Simulation summary

When the neutral O vacancy (next to 1 Mg and 2 Mo) in Mo3Mg2O8 (P63mc, #186) (26-atom cell, from the pure elements) is calculated with WC (remark: doubtful: it includes the strain energy of another functional's geometry), the E_form is 5.16 eV.
When MoSeTe (Pnma) is calculated with r2SCAN+rVV10, the electronic DOS in a window of about ±0.4 eV centered on the Fermi energy is 0.282 states/eV per atom.